Q: What does DFT-r2SCAN give for Rh$_{2}$SiZn [Fm-3m]?
A: The ε$_{2}$^inter(0.5 eV) is 9.1, the ε$_{2}$^inter(0.75 eV) is 17, the ε$_{2}$^inter(1 eV) is 20, the ε$_{2}$^inter(1.25 eV) is 18, the ε$_{2}$^inter(1.5 eV) is 17 and the ε$_{2}$^inter(2 eV) is 14.

Task: estimate the DFT-r2SCAN result for Al$_{4}$IrSr [Pmma].
Answer: ε$_{2}$^inter(3 eV) 16 and ε$_{2}$^inter(5 eV) 7.3

Q: What does DFT-r2SCAN give for Au$_{2}$CuGa [Amm2]?
A: The ε$_{2}$^inter(3 eV) is 11 and the ε$_{2}$^inter(5 eV) is 5.2.

Q: What does DFT-r2SCAN give for MnCoPdGa [F-43m]?
A: The ε$_{2}$^inter(3 eV) is 12 and the ε$_{2}$^inter(5 eV) is 6.6.

Q: What does DFT-r2SCAN give for CoNbZn$_{2}$ [F-43m]?
A: The ε$_{2}$^inter(3 eV) is 19 and the ε$_{2}$^inter(5 eV) is 9.5.

Task: estimate the DFT-r2SCAN result for Ag$_{2}$Mg$_{5}$Y [Immm].
Answer: ε$_{2}$^inter(0.5 eV) 69, ε$_{2}$^inter(0.75 eV) 61, ε$_{2}$^inter(1 eV) 31, ε$_{2}$^inter(1.25 eV) 26, ε$_{2}$^inter(1.5 eV) 21 and ε$_{2}$^inter(2 eV) 17

Task: estimate the DFT-r2SCAN result for S$_{3}$SbSr [Pnma].
Answer: ε$_{2}$^inter(3 eV) 6.0 and ε$_{2}$^inter(5 eV) 11

Q: What does DFT-r2SCAN give for Sc$_{3}$Se$_{8}$Y$_{5}$ [R-3m]?
A: The ε$_{2}$^inter(0.5 eV) is 10, the ε$_{2}$^inter(0.75 eV) is 4.4, the ε$_{2}$^inter(1 eV) is 3.3, the ε$_{2}$^inter(1.25 eV) is 2.8, the ε$_{2}$^inter(1.5 eV) is 2.4 and the ε$_{2}$^inter(2 eV) is 2.0.

Task: estimate the DFT-r2SCAN result for Pd$_{4}$SiZn$_{3}$ [I4/mmm].
Answer: ε$_{2}$^inter(3 eV) 7.8 and ε$_{2}$^inter(5 eV) 6.7

Q: What does DFT-r2SCAN give for La$_{2}$NiPd [P2$_{1}$/m]?
A: The ε$_{2}$^inter(3 eV) is 12 and the ε$_{2}$^inter(5 eV) is 6.8.

Task: estimate the DFT-r2SCAN result for Ca$_{2}$Cu$_{5}$Ga$_{5}$ [Pmmm].
Answer: ε$_{2}$^inter(0.5 eV) 91, ε$_{2}$^inter(0.75 eV) 54, ε$_{2}$^inter(1 eV) 35, ε$_{2}$^inter(1.25 eV) 25, ε$_{2}$^inter(1.5 eV) 21 and ε$_{2}$^inter(2 eV) 17

Q: What does DFT-r2SCAN give for fcc aluminum?
A: The ε$_{2}$^inter(3 eV) is 7.9 and the ε$_{2}$^inter(5 eV) is 1.5.

Task: estimate the DFT-r2SCAN result for IrNPtSr$_{2}$ [P4/mmm].
Answer: ε$_{2}$^inter(0.5 eV) 15, ε$_{2}$^inter(0.75 eV) 22, ε$_{2}$^inter(1 eV) 22, ε$_{2}$^inter(1.25 eV) 21, ε$_{2}$^inter(1.5 eV) 16 and ε$_{2}$^inter(2 eV) 12

Task: estimate the DFT-r2SCAN result for AuFe$_{2}$Pt [Pmmm].
Answer: ε$_{2}$^inter(3 eV) 13 and ε$_{2}$^inter(5 eV) 6.9

Task: estimate the DFT-r2SCAN result for La2RhSn3 [Cm].
Answer: ε$_{2}$^inter(3 eV) 13 and ε$_{2}$^inter(5 eV) 7.4

Task: estimate the DFT-r2SCAN result for Ca$_{3}$In$_{3}$Pt$_{2}$ [P-62m].
Answer: ε$_{2}$^inter(3 eV) 8.9 and ε$_{2}$^inter(5 eV) 4.4